[optB86b-vdW] Pb₄SSeTe₂ (Pmm2), +1.6% biaxial strain in the (001) plane, other dimensions held (remark: doubtful: the result may have an error that comes from the set-up or the analysis): electron effective mass = 0.15 m0
[MACE-MPA-0 (machine-learned potential)] TlSbS₃ (Pnma): lowest zone-center optical phonon frequency (negative if imaginary) = 19.84 cm⁻¹